DFT results

crystal; space group; functional; result
TlCaRhI6; P312; revPBE0; "C33 10.48 GPa; C44 3.41 GPa; Poisson's ratio (Voigt–Reuss–Hill average) 0.319; polycrystalline longitudinal elastic wave velocity v_l 1.859 km/s; isotropic aggregate V_S 0.959 km/s; Debye temperature derived from elastic moduli 90.28 K"
Al3N2P; P3m1, No. 156; BEEF-vdW; "C33 316.5 GPa; C44 59.66 GPa; Poisson's ratio (Voigt–Reuss–Hill average) 0.269; Vickers hardness predicted by an empirical model 10.34 GPa; polycrystalline longitudinal elastic wave velocity v_l 8.696 km/s; isotropic aggregate V_S 4.892 km/s"
YRu2SiP; I4mm; DFT (PBEsol); "C33 278.3 GPa; C44 96.56 GPa; Poisson's ratio (Voigt–Reuss–Hill average) 0.253; polycrystalline longitudinal elastic wave velocity v_l 6.561 km/s; isotropic aggregate V_S 3.774 km/s; Debye temperature derived from elastic moduli 498.3 K"
BaMgAg2V2O8; P-3, No. 147; DFT (PBEsol); "C33 114.3 GPa; C44 32.10 GPa; Poisson's ratio (Voigt–Reuss–Hill average) 0.339; polycrystalline longitudinal elastic wave velocity v_l 5.030 km/s; isotropic aggregate V_S 2.484 km/s; Debye temperature derived from elastic moduli 350.3 K"
CsCaScF6; P-6; DFT-LDA; "C33 190.8 GPa; C44 48.66 GPa; Poisson's ratio (Voigt–Reuss–Hill average) 0.341; polycrystalline longitudinal elastic wave velocity v_l 5.486 km/s; isotropic aggregate V_S 2.695 km/s; Debye temperature derived from elastic moduli 384.5 K"
ordered PbGe0.5Sn0.5; R-3m, No. 166; DFT-LDA; "C33 76.92 GPa; C44 19.35 GPa; Poisson's ratio (Voigt–Reuss–Hill average) 0.282; polycrystalline longitudinal elastic wave velocity v_l 3.014 km/s; isotropic aggregate V_S 1.660 km/s; Debye temperature derived from elastic moduli 173.2 K"
WZnAl2; I-4m2, No. 119; DFT (PBEsol); "C33 308.6 GPa; C44 112.7 GPa; Poisson's ratio (Voigt–Reuss–Hill average) 0.219; polycrystalline longitudinal elastic wave velocity v_l 5.912 km/s; isotropic aggregate V_S 3.547 km/s; Debye temperature derived from elastic moduli 480.1 K"
NbMo3; P4/mmm, No. 123; DFT (PBEsol); "C33 455.1 GPa; C44 93.38 GPa; Poisson's ratio (Voigt–Reuss–Hill average) 0.308; polycrystalline longitudinal elastic wave velocity v_l 6.380 km/s; isotropic aggregate V_S 3.359 km/s; Debye temperature derived from elastic moduli 445.4 K"
In4P2AsSb; P-4m2, No. 115; r2SCAN meta-GGA; "C33 83.89 GPa; C44 37.03 GPa; Poisson's ratio (Voigt–Reuss–Hill average) 0.287; Vickers hardness predicted by an empirical model 4.392 GPa; polycrystalline longitudinal elastic wave velocity v_l 4.320 km/s; isotropic aggregate V_S 2.363 km/s"
Cu4TiTe4; I-42m, No. 121; DFT (PBEsol); "C33 99.92 GPa; C44 33.45 GPa; Poisson's ratio (Voigt–Reuss–Hill average) 0.302; polycrystalline longitudinal elastic wave velocity v_l 3.960 km/s; isotropic aggregate V_S 2.108 km/s; Debye temperature derived from elastic moduli 246.8 K"
Ca2AgCuP2; P-6m2, No. 187; DFT (PBEsol); "C33 87.03 GPa; C44 38.55 GPa; Poisson's ratio (Voigt–Reuss–Hill average) 0.250; polycrystalline longitudinal elastic wave velocity v_l 5.427 km/s; isotropic aggregate V_S 3.133 km/s; Debye temperature derived from elastic moduli 387.4 K"
Ti5Pt3; P-4m2, No. 115; HSE06 hybrid DFT; "C33 361.7 GPa; C44 80.69 GPa; Poisson's ratio (Voigt–Reuss–Hill average) 0.298; polycrystalline longitudinal elastic wave velocity v_l 5.323 km/s; isotropic aggregate V_S 2.854 km/s; Debye temperature derived from elastic moduli 380.8 K"
Zr3CuZn2; P4/mmm, No. 123; DFT (PBEsol); "C33 138.7 GPa; C44 52.69 GPa; Poisson's ratio (Voigt–Reuss–Hill average) 0.380; polycrystalline longitudinal elastic wave velocity v_l 4.693 km/s; isotropic aggregate V_S 2.067 km/s; Debye temperature derived from elastic moduli 267.6 K"
MgAg2SiSe4; I-42m, No. 121; DFT (PBEsol); "C33 70.03 GPa; C44 19.78 GPa; Poisson's ratio (Voigt–Reuss–Hill average) 0.380; polycrystalline longitudinal elastic wave velocity v_l 3.933 km/s; isotropic aggregate V_S 1.729 km/s; Debye temperature derived from elastic moduli 199.9 K"
K2AgAuH6; I4/mmm, No. 139; DFT (PBEsol); "C33 38.31 GPa; C44 17.71 GPa; highest Gamma-point phonon wavenumber of the calculated cell 1720 cm⁻¹; alloy formation enthalpy from the I4/mmm parent compounds KAuH3 and KAgH3 -23.74 meV/atom; Poisson's ratio (Voigt–Reuss–Hill average) 0.199; polycrystalline longitudinal elastic wave velocity v_l 2.987 km/s"
Ti3VC2Sb2; P3m1, No. 156; DFT (PBEsol); "C33 264.3 GPa; C44 107.8 GPa; Poisson's ratio (Voigt–Reuss–Hill average) 0.284; polycrystalline longitudinal elastic wave velocity v_l 6.225 km/s; isotropic aggregate V_S 3.418 km/s; Debye temperature derived from elastic moduli 468.8 K"
ZrTi4HfN6; P3m1, No. 156; DFT (PBEsol); "C33 490.2 GPa; C44 216.6 GPa; Poisson's ratio (Voigt–Reuss–Hill average) 0.233; polycrystalline longitudinal elastic wave velocity v_l 8.417 km/s; isotropic aggregate V_S 4.965 km/s; Debye temperature derived from elastic moduli 758.3 K"
Li2BaBiP; I4mm, No. 107; DFT (PBEsol); "C33 55.89 GPa; C44 32.23 GPa; Poisson's ratio (Voigt–Reuss–Hill average) 0.190; polycrystalline longitudinal elastic wave velocity v_l 3.693 km/s; isotropic aggregate V_S 2.285 km/s; Debye temperature derived from elastic moduli 261.3 K"
TiSn3S6Se2; R-3m, No. 166; DFT (PBEsol); "C33 87.31 GPa; C44 24.32 GPa; Poisson's ratio (Voigt–Reuss–Hill average) 0.254; polycrystalline longitudinal elastic wave velocity v_l 3.983 km/s; isotropic aggregate V_S 2.287 km/s; Debye temperature derived from elastic moduli 265.3 K"
LuRu2B2; I4/mmm; r2SCAN meta-GGA; "C33 191.6 GPa; C44 23.95 GPa; Poisson's ratio (Voigt–Reuss–Hill average) 0.291; polycrystalline longitudinal elastic wave velocity v_l 4.750 km/s; isotropic aggregate V_S 2.577 km/s; Debye temperature derived from elastic moduli 353.1 K"
LiBiTe2; R-3m; DFT (PBEsol); "C33 50.44 GPa; C44 21.85 GPa; Poisson's ratio (Voigt–Reuss–Hill average) 0.250; polycrystalline longitudinal elastic wave velocity v_l 3.006 km/s; isotropic aggregate V_S 1.735 km/s; Debye temperature derived from elastic moduli 188.0 K"
Ir2PtNiAl2; P4mm, No. 99; DFT (PBEsol); "C33 308.4 GPa; C44 139.9 GPa; Poisson's ratio (Voigt–Reuss–Hill average) 0.322; polycrystalline longitudinal elastic wave velocity v_l 5.092 km/s; isotropic aggregate V_S 2.609 km/s; Debye temperature derived from elastic moduli 368.3 K"
HfTa3Cr8; P-4m2, No. 115; DFT (PBEsol); "C33 355.4 GPa; C44 94.41 GPa; Poisson's ratio (Voigt–Reuss–Hill average) 0.340; polycrystalline longitudinal elastic wave velocity v_l 5.627 km/s; isotropic aggregate V_S 2.768 km/s; Debye temperature derived from elastic moduli 387.3 K"
Ga3BN2P2; P3m1, No. 156; DFT (PBEsol); "C33 329.5 GPa; C44 59.86 GPa; Poisson's ratio (Voigt–Reuss–Hill average) 0.265; Vickers hardness predicted by an empirical model 11.37 GPa; polycrystalline longitudinal elastic wave velocity v_l 7.040 km/s; isotropic aggregate V_S 3.979 km/s"